Simulation summary

compound, case, theory, density of states within about 0.2 eV of the Fermi level [states/eV per atom]
Pb (metallic lead), "(0001) thin film, ca. 12 Å thick", MS2, 0.512